* 4H-SiC (P63mc), N on C's site next to a vacancy of Si, on the hexagonal site of C and the quasi-cubic site of Si, net spin 1 μB at charge -2 and 0 μB at charge -3: HSE06 (remark: such energies were too low in their lab check) vertical PL energy, conduction band electron captured by the defect at q = -2 0.05 eV, E_abs for electron photoemission to the conduction band from q = -3 (vertical) 0.82 eV, vertical emission energy for radiative capture of a hole by the defect in charge state -3 2.32 eV, vertical photoionisation energy for hole release from charge state -2 3.09 eV
* rutile SnO2, Tc at the Sn position (Tc_{Sn}), net spin 1 μB at charge +2 and 2 μB at charge +1: DD-r2SCAN (remark: such values missed their lab check) vertical PL energy, conduction band electron captured by the defect at q = +2 2.04 eV, E_abs for electron photoemission to the conduction band from q = +1 (vertical) 3.70 eV, vertical emission energy for radiative capture of a hole by the defect in charge state +1 0.29 eV, vertical photoionisation energy for hole release from charge state +2 1.94 eV
* HfZrO4 (Pc, monoclinic), Cr at the Hf position (Cr_{Hf}), net spin 3 μB at charge -1 and 4 μB at charge -2: HISS (remark: such values missed their lab check) vertical PL energy, conduction band electron captured by the defect at q = -1 0.26 eV, E_abs for electron photoemission to the conduction band from q = -2 (vertical) 3.44 eV
* β-Si3N4 (P63/m), Hf on Si's site next to Mg on Si's site, net spin 1 μB at charge -1 and 0 μB at charge -2: HISS (remark: such values missed their lab check) vertical PL energy, conduction band electron captured by the defect at q = -1 3.64 eV, E_abs for electron photoemission to the conduction band from q = -2 (vertical) 5.51 eV, vertical emission energy for radiative capture of a hole by the defect in charge state -2 1.11 eV, vertical photoionisation energy for hole release from charge state -1 2.99 eV
* monoclinic HfO2 (P21/c), Ba on Hf's site next to a vacancy of O, on the O site with 3 Hf neighbours at a mean 2.08 Å, net spin 0 μB at charge 0 and 1 μB at charge -1: DD-r2SCAN (remark: the host also self-traps holes; such values missed their lab check) vertical emission energy for radiative capture of a hole by the defect in charge state -1 3.77 eV, vertical photoionisation energy for hole release from charge state 0 6.54 eV
* cubic Y2O3 (Ia-3), Bi on Y's site, on the Y site with 6 O neighbours at a mean 2.28 Å, net spin 1 μB at charge +1 and 0 μB at charge 0: r²SCAN (remark: one charge is never the lowest (negative U); the host also self-traps holes; such energies were too low in their lab check) vertical emission energy for radiative capture of a hole by the defect in charge state 0 0.16 eV, vertical photoionisation energy for hole release from charge state +1 1.98 eV
* zinc-blende GaAs (F-43m), Ga on As's site next to a vacancy of As, net spin 0 μB at charge +1 and 1 μB at charge 0, in a metastable form at charge 0: HISS (remark: such values missed their lab check) vertical PL energy, conduction band electron captured by the defect at q = +1 0.26 eV, E_abs for electron photoemission to the conduction band from q = 0 (vertical) 1.50 eV, vertical emission energy for radiative capture of a hole by the defect in charge state 0 0.22 eV, vertical photoionisation energy for hole release from charge state +1 1.46 eV
* sapphire (Al2O3), C at the Al position (C_{Al}), net spin 1 μB at charge +2 and 0 μB at charge +1: HSE06 (remark: such energies were too low in their lab check) vertical PL energy, conduction band electron captured by the defect at q = +2 5.98 eV, vertical photoionisation energy for hole release from charge state +2 2.13 eV
* tetragonal SrTiO3 (I4/mcm, tetragonal), Os at the Ti position (Os_{Ti}), net spin 1 μB at charge +3 and 2 μB at charge +2: HSE06 (remark: depends on the cell's size; may include a distortion of the host itself; such energies were too low in their lab check) vertical PL energy, conduction band electron captured by the defect at q = +3 1.44 eV, E_abs for electron photoemission to the conduction band from q = +2 (vertical) 3.12 eV, vertical emission energy for radiative capture of a hole by the defect in charge state +2 0.23 eV, vertical photoionisation energy for hole release from charge state +3 1.91 eV
* zinc blende SiGe, Ge vacancy neighboring the O interstitial (V_{Ge}–O_{i}), an ordered alloy, net spin 1 μB at charge -1 and 0 μB at charge -2: DD-r2SCAN (remark: the same atoms are lower as another defect; such values missed their lab check) vertical PL energy, conduction band electron captured by the defect at q = -1 0.12 eV, E_abs for electron photoemission to the conduction band from q = -2 (vertical) 0.41 eV, vertical emission energy for radiative capture of a hole by the defect in charge state -2 0.68 eV, vertical photoionisation energy for hole release from charge state -1 0.98 eV
* alpha-quartz SiO2, C at the O position neighboring an O vacancy (C_{O}–V_{O}), net spin 1 μB at charge +1 and 2 μB at charge 0: HSE06 (remark: the spin is unsure; a lower electronic state was found; such energies were too low in their lab check) vertical PL energy, conduction band electron captured by the defect at q = +1 1.25 eV, E_abs for electron photoemission to the conduction band from q = 0 (vertical) 6.31 eV, vertical emission energy for radiative capture of a hole by the defect in charge state 0 1.51 eV, vertical photoionisation energy for hole release from charge state +1 6.57 eV
* bixbyite In2O3, C at the O position (C_{O}), net spin 1 μB at charge +3 and 0 μB at charge +2: HSE06 (remark: it has rearranged away from the named sites; a lower state was found; one charge is never the lowest (negative U); the host also self-traps holes; such energies were too low in their lab check) vertical emission energy for radiative capture of a hole by the defect in charge state +2 0.59 eV
* β-Ga2O3, Al at the Ga position neighboring an O vacancy (Al_{Ga}–V_{O}), on the Ga site with 6 O neighbours at a mean 2.00 Å and the O site with 3 Ga neighbours at a mean 1.87 Å, net spin 1 μB at charge +1 and 0 μB at charge 0, in a metastable form at charge +1: HISS (remark: one charge is never the lowest (negative U); the pair isn't bound at some charges; the host also self-traps holes; such values missed their lab check) vertical emission energy for radiative capture of a hole by the defect in charge state 0 1.27 eV, vertical photoionisation energy for hole release from charge state +1 4.30 eV
* CaF2 (Fm-3m), Na on Ca's site, net spin 1 μB at charge 0 and 0 μB at charge -1: DD-r2SCAN (remark: such values missed their lab check) vertical PL energy, conduction band electron captured by the defect at q = 0 5.71 eV, E_abs for electron photoemission to the conduction band from q = -1 (vertical) 12.12 eV, vertical emission energy for radiative capture of a hole by the defect in charge state -1 0.65 eV, vertical photoionisation energy for hole release from charge state 0 7.05 eV
* wurtzite GaN (P6_3mc, hexagonal), Fe at the Ga position neighboring a N vacancy (Fe_{Ga}–V_{N}), net spin 4 μB at charge +2 and 5 μB at charge +1: r²SCAN (remark: such energies were too low in their lab check) vertical PL energy, conduction band electron captured by the defect at q = +2 1.36 eV, vertical photoionisation energy for hole release from charge state +2 1.01 eV
* zinc blende GaP, H interstitial (H_{i}), net spin 0 μB at charge +1 and 1 μB at charge 0, in a metastable form at charge 0: HISS (remark: one charge is never the lowest (negative U); such values missed their lab check) vertical PL energy, conduction band electron captured by the defect at q = +1 0.33 eV, E_abs for electron photoemission to the conduction band from q = 0 (vertical) 0.97 eV, vertical emission energy for radiative capture of a hole by the defect in charge state 0 1.57 eV, vertical photoionisation energy for hole release from charge state +1 2.21 eV
* m-ZrO2, Ag at the Zr position (Ag_{Zr}), net spin 1 μB at charge 0 and 0 μB at charge -1: HSE06 (remark: one charge is never the lowest (negative U); the same atoms are lower as another defect; such energies were too low in their lab check) vertical PL energy, conduction band electron captured by the defect at q = 0 2.72 eV
* rutile GeO2 (P42/mnm), N on O's site, net spin 0 μB at charge +5 and 1 μB at charge +4, in a metastable form at charge +5: r²SCAN (remark: it has rearranged away from the named sites; the same atoms are lower as another defect; an unsure charge correction; one charge would lose its carrier to a band; such energies were too low in their lab check) vertical PL energy, conduction band electron captured by the defect at q = +5 1.81 eV, vertical photoionisation energy for hole release from charge state +5 0.69 eV
* 2H-WSe2 (P6_3/mmc, hexagonal), P at the Se position (P_{Se}), net spin 1 μB at charge 0 and 0 μB at charge -1: HSE06 (remark: such energies were too low in their lab check) vertical PL energy, conduction band electron captured by the defect at q = 0 1.28 eV, E_abs for electron photoemission to the conduction band from q = -1 (vertical) 1.34 eV, vertical emission energy for radiative capture of a hole by the defect in charge state -1 0.10 eV, vertical photoionisation energy for hole release from charge state 0 0.16 eV
* c-Si, Bi on a lattice site neighboring the Cl interstitial (Bi_{Si}–Cl_{i}), net spin 1 μB at charge +1 and 0 μB at charge 0: DD-r2SCAN (remark: it has rearranged away from the named sites; one charge is never the lowest (negative U); the pair isn't bound at some charges; such values missed their lab check) vertical PL energy, conduction band electron captured by the defect at q = +1 0.57 eV, E_abs for electron photoemission to the conduction band from q = 0 (vertical) 0.83 eV, vertical emission energy for radiative capture of a hole by the defect in charge state 0 0.32 eV, vertical photoionisation energy for hole release from charge state +1 0.57 eV
* zinc blende CdTe (F-43m, cubic), Ag at the Cd position (Ag_{Cd}), net spin 1 μB at charge 0 and 0 μB at charge -1: DD-r2SCAN (remark: such values missed their lab check) vertical PL energy, conduction band electron captured by the defect at q = 0 1.44 eV, vertical photoionisation energy for hole release from charge state 0 0.36 eV
* sinoite (Si2N2O), Ti at the Si position (Ti_{Si}), net spin 2 μB at charge -2 and 1 μB at charge -3, in a metastable form at charge -2: DD-r2SCAN (remark: one charge is never the lowest (negative U); such values missed their lab check) vertical PL energy, conduction band electron captured by the defect at q = -2 1.83 eV, E_abs for electron photoemission to the conduction band from q = -3 (vertical) 4.38 eV, vertical emission energy for radiative capture of a hole by the defect in charge state -3 3.66 eV, vertical photoionisation energy for hole release from charge state -2 6.21 eV
* InGaZnO4 (P2/m), N on O's site next to interstitial H, with its cations ordered, on the O site with 2 Ga + 2 Zn neighbours at a mean 2.03 Å, net spin 1 μB at charge +1 and 0 μB at charge 0, in a metastable form at charge +1: DD-r2SCAN (remark: one charge is never the lowest (negative U); the pair isn't bound at some charges; such values missed their lab check) vertical PL energy, conduction band electron captured by the defect at q = +1 1.40 eV, vertical photoionisation energy for hole release from charge state +1 2.68 eV
* w-AlN, Mg at the Al position neighboring an Al vacancy (Mg_{Al}–V_{Al}), net spin 3 μB at charge -1 and 2 μB at charge -2: DD-r2SCAN (remark: the spin is unsure; the pair isn't bound at some charges; such values missed their lab check) vertical PL energy, conduction band electron captured by the defect at q = -1 3.09 eV, E_abs for electron photoemission to the conduction band from q = -2 (vertical) 4.53 eV, vertical emission energy for radiative capture of a hole by the defect in charge state -2 2.12 eV, vertical photoionisation energy for hole release from charge state -1 3.56 eV